Within DFT-PBEsol, ordered PbS0.4Se0.6 [#139] is found to have a bulk modulus of 56 GPa.
Within DFT-r2SCAN, Sb substituting for Te in a sheet of GaTe (1 in 18) is found to have a largest atomic spin magnetic moment of 0.148 Bohr magnetons.
Neutral S_i in MoReS2Se2 [#1] (24 atoms/cell) was studied in rev-vdW-DF2 (remark: doubtful: the cells may differ in a second way, such as a distortion that only some of them made, so their differences needn't come from the stated change), where its N(E) within ~0.4 eV of EF equals 0.313 states/eV per atom.
Within DFT-PBE, neutral v_Sn in Pt2CdSn [#187] (32 atoms/cell) is found to have a mean outward displacement of first-shell atoms from the defect site of 0.038 Å and a largest displacement magnitude among host-lattice atoms of 0.063 Å.